DFT results

Compound & Space group & System & Method & Remark & Result & measured \\
\hline
Pb$_{3}$STe$_{2}$ & P-3m1, No. 164 & - & DFT-PBEsol & - & calculated direct band gap 0.517 eV & - \\
Li$_{2}$AgAuHfS$_{4}$ & I222, No. 23 & - & DFT-PBEsol & - & ΔH$_{f}$ -0.9 eV/atom & - \\
HfAgGa & P-6m2, No. 187 & - & DFT-r2SCAN & - & ΔH$_{f}$ -0.3 eV/atom & - \\
Rb$_{2}$HfBr$_{4}$I$_{2}$ & C2/m, No. 12 & - & DFT-r2SCAN & - & atomic volume 38 Å³ per atom & - \\
NaCl-type zinc selenide & - & +2% (001) biaxial strain & DFT-r2SCAN & - & calculated band gap 0.0 eV & unstrained ZnSe (F-43m): band gap 2.69 eV \\
HfZr$_{2}$TiN$_{4}$ & Pmmm, No. 47 & - & AM05 & doubtful: it includes the strain energy of another functional's geometry & ΔH$_{f}$ -2.0 eV/atom & - \\
tin monosulfide (SnS) & P3m1, No. 156 & -0.75% (0001) biaxial strain & PBEsol on HSE06 bands+SOC & - & electron mobility (directional average, 300 K) 107.4 cm²/(V s); mean mobility of electrons parallel to the strained plane at T = 300 K 120.9 cm²/(V s); out-of-plane component of the electron mobility μ$_{n}$ under in-plane strain (300 K) 80.33 cm²/(V s); hole mobility μ$_{h}$ at 300 K (averaged over directions) 55.93 cm²/(V s); mean in-plane hole mobility at 300 K (plane of strain) 27.08 cm²/(V s); mobility of holes along the normal to the strained plane at T = 300 K 113.6 cm²/(V s) & SnS (Pnma): electron mobility 92 cm²/(V s) (single crystal, 1.7e+18 carriers per cm³, 298 K, n-type, S-deficient SnS1-x (Sn:S about 1:0.96)), hole mobility 90 cm²/(V s) (single crystal, 1e+18 carriers per cm³, 300 K, p-type) \\
β-barium hexafluorozirconate & - & +3% (001) biaxial strain & mBEEF & - & ΔE vs. the undeformed cell 9.055 meV/atom; direction-averaged in-plane stress σ$_{ip}$ (positive for tension) 3.375 GPa & - \\
Sr2Zn4InGaGe2 & Amm2 & on the lattice of Sr2Zn4AlGaGe2 & DFT-PBEsol & - & minimum optical phonon frequency ω$_{min}$ at the Γ point (imaginary modes negative) 56.76 cm⁻¹ & - \\
Al$_{4}$As$_{3}$Sb & Pmm2, No. 25 & +1% (001) biaxial strain & DFT-r2SCAN & - & atomic volume 25 Å³ per atom & - \\
CoSr$_{2}$I$_{6}$ & C2/m, No. 12 & - & r2SCAN+rVV10 & - & atomic volume 36 Å³ per atom & - \\
Pd$_{2}$LiCd$_{5}$ & Cmmm, No. 65 & - & PET-OMat-S (machine-learned potential) & - & minimum optical phonon frequency ω$_{min}$ at the Γ point (imaginary modes negative) 45.61 cm⁻¹ & - \\
magnesium hexafluorostannate (MgSnF$_{6}$) & Fm-3m, No. 225 & external pressure of 8 GPa & DFT-r2SCAN & - & static relative permittivity 5 & - \\
AgY$_{2}$Sc & P4/mmm, No. 123 & - & PET-MAD-S 1.6 (machine-learned potential) & - & incompressibility 52 GPa & - \\
Cd$_{2}$SSe & I4$_{1}$/amd, No. 141 & external pressure of 2 GPa & DFT-r2SCAN & - & calculated direct band gap 1.146 eV & - \\
ZnSiAsP & I2$_{1}$2$_{1}$2$_{1}$, No. 24 & - & SOGGA & doubtful: it includes the strain energy of another functional's geometry & ΔH$_{f}$ -0.2 eV/atom & - \\
Pt$_{4}$AsP$_{6}$N & P1, No. 1 & - & DFT-PBEsol & - & speed of sound (shear waves, polycrystal) 3.253 km s⁻¹; Θ$_{D}$ (elastic) 436.1 K & - \\
Zr3Ti3Ga2P & P-62m & - & DFT-PBEsol & - & atomic volume 17 Å³ per atom & - \\
VSe2 & R3m & - & rVV10 & - & magnetization M 0.3 μB per atom & - \\
Sr$_{2}$CaSbBr$_{2}$Cl & P4/mmm, No. 123 & - & PET-OMAD-S (machine-learned potential) & - & Voigt–Reuss–Hill shear modulus 18.26 GPa; E$_{Hill}$ 45.79 GPa; C11 71.61 GPa; C12 9.55 GPa; C13 9.17 GPa; C33 80.68 GPa & - \\
tetragonal SrC2 & I4/mmm & -3% biaxial strain in the (001) plane & DFT-r2SCAN & - & calculated band gap 1.8 eV & - \\
YInSc2Te2 & P4mm & - & PET-OMAD-S (machine-learned potential) & - & atomic volume 25 Å³ per atom & - \\
BaP2O6 & P-31m & on the lattice of RaP2O6 & DFT-r2SCAN & without LO-TO splitting & highest phonon wavenumber at q = 0 (without LO–TO splitting) 907 cm⁻¹ & - \\
HfSnSSe$_{3}$ & P3m1, No. 156 & - & PET-OMat-S+D3(BJ) (machine-learned potential) & - & C44 13.00 GPa; ν (Hill average) 0.237 & - \\
CrWPt$_{2}$ & C2/m, No. 12 & - & DFT-HSE06 & doubtful & atomic volume 15 Å³ per atom & - \\
W$_{2}$RuNi & Pmm2, No. 25 & - & DFT-PBEsol & without LO-TO splitting & highest phonon wavenumber at q = 0 (without LO–TO splitting) 238 cm⁻¹ & - \\
BaBi$_{2}$S$_{4}$ & R-3m, No. 166 & - & r2SCAN+rVV10 & - & cell length a 4.154 Å; c-axis lattice parameter 39.04 Å; density ρ 5.837 g cm⁻³; average distance from each atom to its closest neighbor 2.878 Å & - \\
Na$_{2}$TiCrSe$_{4}$ & P2/m, No. 10 & - & DFT-PBEsol & - & minimum optical phonon frequency ω$_{min}$ at the Γ point (imaginary modes negative) 70.44 cm⁻¹ & - \\
YPd & Cmcm, No. 63 & [010] axis strained uniaxially by +1.2% & MEAM (force field) & without LO-TO splitting & highest phonon wavenumber at q = 0 (without LO–TO splitting) 195 cm⁻¹ & - \\
Cd4Zn2Se5Te & P3m1 & - & Stillinger-Weber (force field) & without LO-TO splitting & highest phonon wavenumber at q = 0 (without LO–TO splitting) 311 cm⁻¹ & - \\
CaZrSb & P4/nmm & - & PET-OMAD-S (machine-learned potential) & - & C44 29.57 GPa; ν (Hill average) 0.289; aggregate compressional wave velocity V$_{P}$ 4.180 km s⁻¹; speed of sound (shear waves, polycrystal) 2.278 km s⁻¹; Θ$_{D}$ (elastic) 256.3 K & - \\
Hf$_{2}$ZrS$_{2}$Se$_{4}$ & P3m1, No. 156 & - & rVV10 & - & calculated band gap 0.4 eV & - \\